Computed values

crystal; system; functional; remark; m_Hirshfeld(Mg) [μ_B]; M_tot [μ_B]
one Mg atom on free-standing monolayer 1T-HfSe2 with two Se vacancies, one in each face and as close as they can be; at the transition state for passing through; r²SCAN+rVV10; the spin state depends on the k-mesh; 0.00; 0.0